Simulation summary

- Sn3O2F2 [Cmc21, no. 36], light: sun, lifetime: 1, gap: HSE06, bands: semilocal: AMSET (on r2SCAN's bands) (remark: without piezoelectric scattering) mobility of electrons in the cell 33.5 cm²/(V s), mobility of holes in the cell 8.3 cm²/(V s)
- Ti12O23(O2) [Cm, no. 8]: HSE06 volume 11.5 Å³/atom
- SiAsS [Pnna, no. 52], (100) face, against: water: HSE06, as a correction to r2SCAN+rVV10 ionisation energy by HSE06 6.27 eV, electron affinity by HSE06 3.25 eV
- Sn2GeO6 [Pbcn, no. 60], (110) face: r2SCAN+rVV10 surface energy 1.75 J/m2
- PaB2C [R-3m, no. 166]: r2SCAN net magnetic moment 0.00 μB/atom
- chalcopyrite CuGaTe2 [I-42d], interstitial H: the study of a defect in HSE06 (with r2SCAN's lattice and size correction) defect's donor level by HSE06, below the conduction-band bottom 0.77 eV, defect's acceptor level by HSE06, above the valence-band top 0.65 eV, defect's deepest level by HSE06, from the nearer band edge 0.65 eV, formation energy of interstitial H⁺ at the valence-band top, from H2 gas, by HSE06 1.47 eV
- Li3HgZn2In3S9 [Cm, no. 8]: r2SCAN binding energy of a hydrogen-like donor 6.8 meV, orbital radius of a hydrogen-like donor 45.8 Å, static permittivity that screens a point charge 23.2
- NaSc5Ir4Au2 [P4/mmm, no. 123]: PBEsol volume 17.4 Å³/atom
- KPb2BiSe2S2 [C2/m, no. 12]: r2SCAN+rVV10 volume 28.2 Å³/atom
- NaGdBr4 [P2/c, no. 13]: HSE06 calculated band gap 5.11 eV
- Li4CdGe2TeSe6 [Cc, no. 9]: derived from HSE06, and from the study of doping limits (r2SCAN, against HSE06's band edges) span between the two doping limits 0.74 eV
- GaAsO3 [P6322, no. 182]: r2SCAN calculated band gap 4.21 eV
- IrPtAlSi3 [R3m]: r2SCAN shear modulus 34 GPa, Young's modulus 96 GPa
- CsCuAl2S4 [Ima2, no. 46]: r2SCAN net magnetic moment 0.00 μB/atom
- ZnIn10Al8SiP20 [P1]: HSE06 calculated band gap with spin-orbit coupling 2.20 eV
- Ce3Nb2Si3 [P63/mcm, no. 193]: r2SCAN (remark: the magnetic order is undecided) net magnetic moment 0.25 μB/atom